* CaWO4 in I41/a, N on O's site: r2SCAN with HSE06 band edges PL band width W(300 K) for electron capture by the 0 state 0.69 eV
* Mo2N in I41/amd, dilute Co solute: r²SCAN (remark: it replaces Mo; with a chemical potential of 0.0 eV for the replaced atom) E$_{sol}$ relative to the pure solute element 0.70 eV
* cubic antiperovskite Ca$_{3}$SiO(100), top layer a half layer of Ca$_{2}$O, then CaSi, from the bulk band edges: r²SCAN (remark: The ionisation energy lies outside the usual range, so it may be wrong) conduction band minimum below the vacuum level 1.38 eV
* cubic In$_{2}$O$_{3}$, nearest-neighbor Zn$_\text{In}$–Ga$_\text{In}$ pair: HSE06 E$_{bind}$ (positive means attraction) for E$_{F}$ at midgap 0.00 eV, E$_{bind}$ (positive means attraction) for E$_{F}$ at the CBM 0.00 eV, E$_{bind}$ (positive means attraction) for neutral pair from neutral constituents 0.19 eV